Within r²SCAN+rVV10, the reaction O-H* + Hf(MeCp)2Me(OMe) → O-Hf(MeCp)2Me* + MeOH (Hf(MeCp)2Me(OMe) = methoxo(methyl)bis(methylcyclopentadienyl)hafnium) on non-crystalline SiO<sub>2</sub> with 4.1 surface OH groups per square nanometer (1.45 nm² periodic slab model) (remark: this method missed its lab check on barriers; one patch of a glass that a learned potential made; the reference surface relaxed to a lower form; the slab has a lower form) is found to have an E<sub>a</sub> from the adsorbed state of 0.74 eV and an apparent activation energy relative to the separated reactants of -0.81 eV.